DFT results

C15 Pt2La [Fd-3m] was studied in PBEsol, where its electron-phonon resistivity at 300 K equals 28 micro-ohm cm.
Within RPBE, SnN3 [R-3m, No. 166] is found to have a V/N of 12 Å³ per atom.